Computed values

PBEsol gives MgPbO2 in Amm2 (-1.5% biaxial strain in the (010) plane, other dimensions held) an electron effective mass m* of 0.40 m0.
rev-vdW-DF2 predicts that MgGeTe3 in Pm (remark: doubtful: the gap is so narrow that the bands may be inverted) has an electron effective mass m* of 0.27 m0.
r2SCAN predicts that MgTe in P6_3mc, No. 186 (at a pressure of 3 GPa) (remark: doubtful) has an electron effective mass m* of 0.37 m0.
PBE predicts that AlB5P6 in Cm, No. 8 has an electron effective mass m* of 0.32 m0.
PBEsol gives Ga4AlPAs4 in Cm, No. 8 (under biaxial strain of +0.75% in the (001) plane) an electron effective mass m* of 0.06 m0.
LDA gives NaLiTaVO6 in R3, No. 146 (+2.4% equibiaxial strain in (11-20), other strain components zero) (remark: doubtful) an electron effective mass m* of 1.89 m0.
PBEsol gives cubic SrTiO3 in Pm-3m (+2% biaxial strain in the (001) plane) an electron effective mass m* of 0.57 m0. In experiments on SrTiO3 (Pm-3m), the electron mass is 1.3 m_e (density-of-states, degenerate n-type, Schottky barrier tunnelling).
LDA gives SbBN2 in R3, No. 146 (lattice fixed to that of AlBN2) an electron effective mass m* of 0.72 m0.
LDA predicts that Bi6Se2Te7 in C2/m, No. 12 has an electron effective mass m* of 0.11 m0.
PBE gives K2TaNbO6 in R3m (-2.25% biaxial strain in the (0001) plane, other dimensions held) an electron effective mass m* of 0.41 m0.
PBE gives KAs4O6I in P6/mmm, No. 191 (under biaxial strain of +0.5% in the (0001) plane) an electron effective mass m* of 0.37 m0.
LDA predicts that Cs2RbTaO8 in I-42m, No. 121 (under biaxial strain of +3% in the (001) plane) has an electron effective mass m* of 1.10 m0.
PBEsol predicts that GaScSi2O7 in C2, No. 5 has an electron effective mass m* of 0.63 m0.
r2SCAN gives K2SeBr6 in Fm-3m, No. 225 an electron effective mass m* of 0.36 m0.
PBE+D3(BJ) predicts that Sn2S3Se in Pm, No. 6 (under biaxial strain of +1% in the (100) plane) (remark: doubtful) has an electron effective mass m* of 0.35 m0.
PBEsol gives tetragonal PbTiO3 in P4mm, No. 99 (under biaxial strain of +2% in the (001) plane) (remark: doubtful) an electron effective mass m* of 0.77 m0.
LDA predicts that La2PbHfO6 in R-3, No. 148 has an electron effective mass m* of 1.77 m0.
PBE predicts that BaCaZr2O6 in Cmcm, No. 63 has an electron effective mass m* of 0.67 m0.
PBEsol gives Sn2SiGeO8 in Pmmm (-0.5% uniaxial strain along [100]) an electron effective mass m* of 0.22 m0.
PBEsol predicts that NaBiSn2O6 in P4/mmm has an electron effective mass m* of 0.37 m0.
PBEsol gives HfZr3S8 in I-42m, No. 121 (at a pressure of 0.5 GPa) an electron effective mass m* of 0.21 m0.
PBEsol gives Ag2PbP2O7 in P-1, No. 2 (uniaxial strain ∥ [100]: -3%, transverse dimensions constant) an electron effective mass m* of 1.34 m0.
WC gives NaLiTa2O6 in R3, No. 146 an electron effective mass m* of 2.36 m0.
PBEsol gives layered perovskite Li2La2Ti3O10 an electron effective mass m* of 0.58 m0.
PBE+D3(BJ) gives Al4Te2SeS in P3, No. 143 an electron effective mass m* of 0.55 m0.
r2SCAN gives TaVO5 in Pm, No. 6 (at a pressure of 20 GPa) an electron effective mass m* of 0.93 m0.
r2SCAN predicts that Ba3HfTi2O9 in Pmm2, No. 25 has an electron effective mass m* of 0.88 m0.
PBE gives a two-dimensional (2D) nanosheet of SnZnTe2 (isotropic in-plane strain of -1.5%) an electron effective mass m* of 0.33 m0.
r2SCAN predicts that HfSiC2 in R3m, No. 160 (remark: doubtful) has an electron effective mass m* of 0.64 m0.
LDA gives SnSi4C5 in R3m, No. 160 (under uniaxial strain of +1.5% in the [11-20] direction) an electron effective mass m* of 0.36 m0.
PBEsol predicts that HfZrSi2O8 in I-4m2, No. 119 (under biaxial strain of -3% in the (110) plane) has an electron effective mass m* of 1.61 m0.
PBE+D4 predicts that Al2AsSb in P3m1, No. 156 has an electron effective mass m* of 0.11 m0.